First-principles data

CH2CNC adsorbed on Ru(0001) precovered with 3.9 N per nm², 1.02 nm² cell; r2SCAN+rVV10//rev-vdW-DF2 (remark: the same calculation in rev-vdW-DF2 missed its lab check on clean surfaces; the layer rearranges into a higher form than its reference, and a lower one may exist; the search may have missed a lower arrangement of the layer); ΔEf (vs. CH4(g), NH3(g), H2(g)) 4.80 eV; coverage-induced change in adsorption energy from the clean surface (positive if weaker) 0.67 eV
Mo(PF) on the (110) surface of molybdenum; rev-vdW-DF2 (remark: this method missed its lab check; some starts fell apart, so it may be short-lived); formation energy (reference phases: Mo(s), HF(g), PH3(g), H2(g)) -1.54 eV
Cl on O's site in amorphous InGaZnO4, at an O site originally bonded to Ga at 1.83 Å, Ga at 1.85 Å, Zn at 1.96 Å, Fermi level at the conduction band minimum, against ½Cl2 and ½O2; DD-PBE0 (remark: a learned potential made the glass; not checked against measurements; one site in one model); charged-state formation energy (q = +1) 2.37 eV